Calculated properties

With HSE06 with r²SCAN's spin-orbit shift, we obtain for a MgPSe3/GaS van der Waals heterostructure a calculated lower sheet's gap of 3.30 eV and a calculated upper sheet's gap of 3.04 eV.

With r²SCAN+rVV10, we obtain for trigonal Co2AlSi2(11-20) grown on tetragonal ZnGeP2(110) (remark: this method failed a lab check: work of separation) a work of separation of 1.93 J/m².